DFT results

formula	space group	method	mh* along c [m_0]	mh* (∥ a) [m_0]	mh* along b [m_0]
Cs3Sr2Br4Cl3	Imm2	r2SCAN+rVV10	5.2	6.8	43